DFT results

formula & symmetry & case & theory & remark & result \\
\hline
GaHg$_{3}$Sr & I4mm, no. 107 & - & r2SCAN & - & lattice parameter a 4.720 angstrom; unit-cell parameter c 11.41 angstrom; crystal density 9.920 g cm⁻³; average nearest-neighbor distance 2.832 angstrom; distance from strontium to the closest atom in its first coordination shell 3.536 angstrom; distance from strontium to the furthest atom in its first coordination sphere 3.767 angstrom \\
BeBaSbH & P3m1, no. 156 & - & TASK & - & average electron effective mass 0.56 m₀ \\
TiSnS$_{2}$Se$_{2}$ & P3m1, no. 156 & at 6 GPa & r2SCAN+rVV10 & - & lattice parameter a 3.549 angstrom; unit-cell parameter c 22.35 angstrom; crystal density 5.295 g cm⁻³; average nearest-neighbor distance 2.511 angstrom; distance from sulfur to the closest atom in its first coordination shell 2.411 angstrom; distance from sulfur to the furthest atom in its first coordination sphere 2.532 angstrom \\
CeRb$_{2}$CsCl$_{6}$ & R3, no. 146 & - & PBEsol & - & calculated VBM–CBM gap 0.3 eV \\
β-cristobalite AlPO$_{4}$ & F-43m, no. 216 & - & PET-OMAD-S (machine-learned potential) & - & lowest q = 0 optical phonon frequency ν$_{opt}$ (minus sign if imaginary) -77.38 cm-1 \\
CuC$_{2}$NH$_{2}$I & P-1, no. 2 & - & rVV10 & - & atomic volume 15 A^3/atom \\
Sc5AgS8 & F-43m & - & PET-MAD-S 1.6 (machine-learned potential) & - & longitudinal sound velocity v$_{l}$ (polycrystalline) 5.672 km/s; aggregate shear-wave velocity V$_{S}$ 2.638 km/s; Debye characteristic temperature from elastic data 315.2 K \\
Cu$_{3}$Ir & P-6m2, no. 187 & - & HSE06 & doubtful & Fermi-surface average of v$_{F}$ 7.529 10⁵ m/s \\